{"compound": "diamond-cubic germanium", "system": "Au on a lattice site (AuGe), at the measured lattice, charge -2, spin 1/2, about Cs symmetry, nucleus: Ge with 4 Ge at 2.43 to 2.46 Å, 6.12 Å from the atom with the most spin", "method": "HSE", "remark": "sensitive to the k-mesh; the isotropic part lacks core polarization", "a_iso(⁷³Ge) [MHz]": -7.64, "⁷³Ge axial hyperfine parameter b (defined by A∥ = a + 2b) [MHz]": -0.93}
{"compound": "α-quartz germanium oxide", "space_group": "P3₁21", "system": "Al–N complex (AlGe–NO), charge 0, spin 1, about C1 symmetry, nucleus: Ge with 3 O at 1.73 Å and 1 N at 1.88 Å, 1.88 Å from the atom with the most spin", "method": "r2SCAN on HSE06 geometries", "remark": "the isotropic part lacks core polarization", "a_iso(⁷³Ge) [MHz]": 15.3, "⁷³Ge axial hyperfine parameter b (defined by A∥ = a + 2b) [MHz]": 0.61}